compound; space group; method; remark; energy of mixing from RbAlGeO4 and KAlGeO4 in the P63 structure [meV/atom]
Al2Ge2KO8Rb; P3; revPBE+D3(BJ); doubtful: the cell and its end members may not have kept one structure; 1.475